Q: What does r2SCAN give for a Hg_Ti center in tetragonal SrTiO3 (net spin 1 μB at charge -1 and 0 μB at charge -2) (remark: one charge is never the lowest (negative U); the carrier changes its orbital on the way; depends on the cell's size; may include a distortion of the host itself; such barriers missed their lab check, and real ones can be far lower)?
A: The classical capture barrier from the configuration-coordinate curves (electron capture at charge -1) is 0.34 eV, the Marcus capture barrier (electron capture at charge -1) is 0.23 eV and the Marcus capture barrier (hole capture at charge -2) is 0.01 eV.

Task: estimate the HSE06 result for Sr on La's site in hexagonal La2O3 (space group P-3m1) (net spin 1 μB at charge 0 and 0 μB at charge -1) (remark: the same atoms are lower as another defect; the host also self-traps holes; from an extrapolated curve; such barriers missed their lab check, and real ones can be far lower).
Answer: classical capture barrier from the configuration-coordinate curves (hole capture at charge -1) 0.07 eV and Marcus capture barrier (hole capture at charge -1) 0.07 eV

Task: estimate the HISS result for vanadium on the yttrium site in C-type Y2O3 (on the Y site with 6 O neighbours at a mean 2.28 Å, net spin 0 μB at charge +2 and 1 μB at charge +1) (remark: the host also self-traps holes; such barriers missed their lab check, and real ones can be far lower).
Answer: classical capture barrier from the configuration-coordinate curves (hole capture at charge +1) 0.09 eV and Marcus capture barrier (hole capture at charge +1) 0.05 eV

Task: estimate the DD-r2SCAN result for a Fe_i center in monoclinic HfO2 (net spin 2 μB at charge 0 and 1 μB at charge -1) (remark: a lower electronic state was found; such barriers missed their lab check, and real ones can be far lower).
Answer: classical capture barrier from the configuration-coordinate curves (electron capture at charge 0) 0.02 eV and Marcus capture barrier (electron capture at charge 0) 0.01 eV

Task: estimate the HSE06 result for the (C_N–V_Al) defect complex in AlN (net spin 0 μB at charge +2 and 1 μB at charge +1) (remark: it has rearranged away from the named sites; the same atoms are lower as another defect; one charge is never the lowest (negative U); an unsure charge correction; such barriers missed their lab check, and real ones can be far lower).
Answer: classical capture barrier from the configuration-coordinate curves (electron capture at charge +2) 1.74 eV, Marcus capture barrier (electron capture at charge +2) 0.59 eV, classical capture barrier from the configuration-coordinate curves (hole capture at charge +1) 1.19 eV and Marcus capture barrier (hole capture at charge +1) 0.59 eV

Task: estimate the DD-r2SCAN result for the (Cl_C–V_Si) defect complex in 4H-SiC (on the hexagonal site of Si and the quasi-cubic site of C, net spin 1 μB at charge +2 and 2 μB at charge +1) (remark: the spin is unsure; may be a broken-symmetry spin state; such barriers missed their lab check, and real ones can be far lower).
Answer: classical capture barrier from the configuration-coordinate curves (hole capture at charge +1) 0.32 eV and Marcus capture barrier (hole capture at charge +1) 0.43 eV

Q: What does HISS give for the (N_O–H_i) defect complex in α-quartz SiO2 (net spin 1 μB at charge +1 and 0 μB at charge 0) (remark: such barriers missed their lab check, and real ones can be far lower)?
A: The classical capture barrier from the configuration-coordinate curves (hole capture at charge 0) is 0.04 eV and the Marcus capture barrier (hole capture at charge 0) is 0.03 eV.

Q: What does r2SCAN give for a V_Ti center in anatase (TiO2) (net spin 0 μB at charge -2 and 1 μB at charge -3, in a metastable form at charge -2) (remark: one charge is never the lowest (negative U); one vibration describes it poorly; from an extrapolated curve; such barriers missed their lab check, and real ones can be far lower)?
A: The classical capture barrier from the configuration-coordinate curves (electron capture at charge -2) is 0.46 eV.

Task: estimate the HISS result for an O_i center in HfZrO4 (space group Pc) (net spin 1 μB at charge -1 and 0 μB at charge -2) (remark: one charge is never the lowest (negative U); the host also self-traps holes; from an extrapolated curve; such barriers missed their lab check, and real ones can be far lower).
Answer: classical capture barrier from the configuration-coordinate curves (hole capture at charge -2) 0.06 eV

Q: What does DD-r2SCAN give for a Ba_Zr center in monoclinic ZrO2 (space group P21/c) (net spin 1 μB at charge +1 and 0 μB at charge 0) (remark: the same atoms are lower as another defect; from an extrapolated curve; such barriers missed their lab check, and real ones can be far lower)?
A: The classical capture barrier from the configuration-coordinate curves (electron capture at charge +1) is 1.97 eV and the Marcus capture barrier (electron capture at charge +1) is 2.30 eV.

Q: What does HISS give for the (N_Si–O_i) defect complex in Si (net spin 1 μB at charge 0 and 0 μB at charge -1) (remark: such barriers missed their lab check, and real ones can be far lower)?
A: The classical capture barrier from the configuration-coordinate curves (electron capture at charge 0) is 0.01 eV, the Marcus capture barrier (electron capture at charge 0) is 0.01 eV and the Marcus capture barrier (hole capture at charge -1) is 0.98 eV.

Q: What does r2SCAN give for Ge on Si's site next to P on Si's site in beta-Si3N4 (space group P63/m) (net spin 0 μB at charge +1 and 1 μB at charge 0) (remark: one charge is never the lowest (negative U); from an extrapolated curve; such barriers missed their lab check, and real ones can be far lower)?
A: The classical capture barrier from the configuration-coordinate curves (electron capture at charge +1) is 0.01 eV.